## amorphous SiO2 with 4.1 OH per 100 Å² of surface, bis(ethylcyclopentadienyl)ruthenium adsorbed on a full inhibitor layer of 1,2,4-triazole (bound by triazole + OH* → C2H2N3* + H2O; 3.4 per nm²), less one molecule per cell,, in-plane cell area 1.45 nm²
transition-state theory on ωB97M-V//r2SCAN+rVV10 results
remark: not checked against measurements; one patch of a glass that a learned potential made; the slab has a lower form; with estimated vibrations
molecular desorption activation energy from the local Arrhenius slope at 250 °C: 0.86 eV
log10[k_des,mol (s⁻¹)] at 150 °C: 7.9
log10[k_des,mol (s⁻¹)] at 250 °C: 9.9
log10[k_des,mol (s⁻¹)] at 350 °C: 11.2

## bare (110) face of tungsten, tricarbonyl(cycloheptatriene)molybdenum adsorbed on a full inhibitor layer of aniline (bound by aniline → C6H6N* + ½ H2; 2.0 per nm²), less one molecule per cell,, in-plane cell area 1.48 nm²
transition-state theory on optB88-vdW//r2SCAN+rVV10 results
remark: not checked against measurements; the adsorbed molecule has taken so much charge that it has all but reacted; with estimated vibrations
molecular desorption activation energy from the local Arrhenius slope at 250 °C: 5.08 eV
log10[k_des,mol (s⁻¹)] at 150 °C: -38.9
log10[k_des,mol (s⁻¹)] at 250 °C: -27.3
log10[k_des,mol (s⁻¹)] at 350 °C: -19.5